Calculations on the aqueous cleavage of the Si-O bond of Si(OH)2-O in the ring Si(OH)2O(Si(OH)2O)3 (a cluster model of SiO2) by HF with H3O⁺ (extra explicit H2O: 3, etchant: 1 mol/L, preassociated, mechanism: associative) with r2SCAN-D4/SMD//B3LYP-D4 (remark: this method missed its lab check; the change with temperature is unreliable) yield a log10 of the Eyring rate constant per bond (s⁻¹) at 80 °C and 1 M preassociated etchant of 5.2. With r2SCAN-D4/SMD//B3LYP-D4, we obtain for the aqueous cleavage of the Si-O bond of Si(C3H7)(OH)2-OSiH3 (a cluster model of a low-k film or a silane's monolayer) by HF2⁻ (3 further explicit waters, etchant at 1 mol/L, associative path) (remark: this method missed its lab check; the change with temperature is unreliable; a lower path may exist) a log10 of the Eyring rate constant per bond (s⁻¹) at 80 °C and 1 M etchant of 3.0. Calculations on the aqueous cleavage of the Si-Si bond of SiH2(OH)-SiH2CH3 (a cluster model of carbon-doped silicon) by HF (3 further explicit waters, etchant at 1 mol/L, associative path) with LC-ωPBE-D3(BJ)/SMD//B3LYP-D4 (remark: this method missed its lab check; the change with temperature is unreliable) yield a log10 of the Eyring rate constant per bond (s⁻¹) at 80 °C and 1 M etchant of -5.7. With r2SCAN-D4/SMD//B3LYP-D4, we obtain for the aqueous cleavage of the Ga-O bond of GaF2(H2O)-OGa(OH)2(H2O) (a cluster model of Ga2O3) by acid hydrolysis with H3O⁺ (3 further explicit waters, etchant at 1 mol/L, hydrolysis) (remark: this method missed its lab check; the change with temperature is unreliable; the metal has fewer neighbors than in many solids, so may react far more easily than its film; the metal may hold too few waters; ωB97M-V's barriers on metals are below measured ones; forms with a further bridge, which can be much lower, were left out) a log10 of the Eyring rate constant per bond (s⁻¹) at 80 °C and 1 M etchant of 7.4 and a log10 of the Eyring rate constant per bond (s⁻¹) at 160 °C and 1 M etchant of 8.2.